When Cs3Mo4O4(PO4)3 [P1] is calculated with r2SCAN+U, the average phonon frequency of the Cs atoms is 43 cm⁻¹, the average phonon frequency of the Mo atoms is 228 cm⁻¹, the average phonon frequency of the P atoms is 625 cm⁻¹ and the average phonon frequency of the O atoms is 488 cm⁻¹.
We ran r2SCAN+rVV10 on Cs$_{2}$HgSe$_{2}$ [Pbam, orthorhombic] and found that its average phonon frequency of the Cs atoms is 55 cm⁻¹, its average phonon frequency of the Hg atoms is 72 cm⁻¹ and its average phonon frequency of the Se atoms is 114 cm⁻¹.
We ran r2SCAN+U+rVV10 on Bi$_{2}$FeO(SeO$_{3}$)$_{2}$Cl$_{3}$ [P2$_{1}$/m, monoclinic] and found that its average phonon frequency of the Bi atoms is 85 cm⁻¹, its average phonon frequency of the Fe atoms is 246 cm⁻¹, its average phonon frequency of the Se atoms is 259 cm⁻¹, its average phonon frequency of the Cl atoms is 155 cm⁻¹ and its average phonon frequency of the O atoms is 418 cm⁻¹.
We ran r2SCAN meta-GGA on Li$_{3}$AsO$_{4}$ [Pmn2$_{1}$, orthorhombic] and found that its average phonon frequency of the Li atoms is 427 cm⁻¹, its average phonon frequency of the As atoms is 329 cm⁻¹ and its average phonon frequency of the O atoms is 468 cm⁻¹.
We ran r2SCAN meta-GGA on antiperovskite Ca$_{3}$SnO and found that its average phonon wavenumber is 193 cm⁻¹, its θ$_{D}$ (from mean phonon frequency) is 369 K, its widest phononic band gap is 0 cm⁻¹, its energy of zero-point lattice vibrations is 35.8 meV/atom and its constant-volume specific heat (Cv, 298 K) is 0.450 J/g·K.
We ran r2SCAN+rVV10 on Ba$_{12}$FeSi$_{3}$S$_{20}$ [Pm, monoclinic] and found that its average phonon frequency of the Ba atoms is 85 cm⁻¹, its average phonon frequency of the Fe atoms is 230 cm⁻¹, its average phonon frequency of the Si atoms is 408 cm⁻¹ and its average phonon frequency of the S atoms is 210 cm⁻¹.
We ran r2SCAN meta-GGA on V2Cu3Sb4 [P63/mmc] and found that its average phonon frequency of the V atoms is 251 cm⁻¹, its average phonon frequency of the Cu atoms is 106 cm⁻¹ and its average phonon frequency of the Sb atoms is 121 cm⁻¹.
When Li8TaNb7O24 [R3] is calculated with r2SCAN meta-GGA, the average phonon frequency of the Li atoms is 331 cm⁻¹, the average phonon frequency of the Ta atoms is 173 cm⁻¹, the average phonon frequency of the Nb atoms is 250 cm⁻¹ and the average phonon frequency of the O atoms is 434 cm⁻¹.
We ran r2SCAN+rVV10 on Ag$_{2}$MnSnTe$_{4}$ [I$\bar{4}$2m, tetragonal] and found that its average phonon frequency of the Ag atoms is 81 cm⁻¹, its average phonon frequency of the Mn atoms is 149 cm⁻¹, its average phonon frequency of the Sn atoms is 126 cm⁻¹ and its average phonon frequency of the Te atoms is 104 cm⁻¹.
We ran r2SCAN meta-GGA on MgSe$_{2}$O$_{7}$ [P$\bar{1}$, triclinic] and found that its average phonon frequency of the Mg atoms is 306 cm⁻¹, its average phonon frequency of the Se atoms is 331 cm⁻¹ and its average phonon frequency of the O atoms is 455 cm⁻¹.
We ran r2SCAN+U on Lu$_{2}$Co(SO$_{4}$)$_{2}$(TeO$_{3}$)$_{2}$ [P$\bar{1}$, triclinic] and found that its average phonon frequency of the Lu atoms is 128 cm⁻¹, its average phonon frequency of the Co atoms is 214 cm⁻¹, its average phonon frequency of the Te atoms is 186 cm⁻¹, its average phonon frequency of the S atoms is 691 cm⁻¹ and its average phonon frequency of the O atoms is 480 cm⁻¹.
We ran r2SCAN meta-GGA on cubic HgF$_{2}$ and found that its average phonon frequency of the Hg atoms is 90 cm⁻¹ and its average phonon frequency of the F atoms is 232 cm⁻¹.
When ThCl$_{4}$ [I4$_{1}$/a, tetragonal] is calculated with r2SCAN+rVV10, the average phonon frequency of the Th atoms is 100 cm⁻¹ and the average phonon frequency of the Cl atoms is 179 cm⁻¹.
When Gd5Ru2O12 [C2/m] is calculated with r2SCAN meta-GGA, the average phonon frequency of the Gd atoms is 138 cm⁻¹, the average phonon frequency of the Ru atoms is 262 cm⁻¹ and the average phonon frequency of the O atoms is 418 cm⁻¹.
When Er$_{6}$Cu$_{16}$Al$_{7}$ [Fm$\bar{3}$m, cubic] is calculated with r2SCAN meta-GGA, the average phonon frequency of the Er atoms is 103 cm⁻¹, the average phonon frequency of the Cu atoms is 149 cm⁻¹ and the average phonon frequency of the Al atoms is 277 cm⁻¹.
We ran r2SCAN meta-GGA on Ba2Ca2Cu3HgO8 [P4/mmm] and found that its average phonon frequency of the Ba atoms is 108 cm⁻¹, its average phonon frequency of the Ca atoms is 213 cm⁻¹, its average phonon frequency of the Cu atoms is 223 cm⁻¹, its average phonon frequency of the Hg atoms is 84 cm⁻¹ and its average phonon frequency of the O atoms is 354 cm⁻¹.